Computed values

Calculations on ordered Sn0.5Ge0.5 (C2/m, #12) with revTPSS yield a D(E_F) of 0.464 states/eV per atom.
Calculations on AuInSSe (I212121, #24) with DFT (PBE) yield a theoretical density of 6.599 g/cm3, a mean nearest-neighbour (NN) spacing of 2.529 Å, an a-axis length of 5.959 Å, a b-axis lattice constant of 5.984 Å, a c of 11.93 Å and a mean bond length between the Au site and its 4 nearest neighbours of 2.590 Å.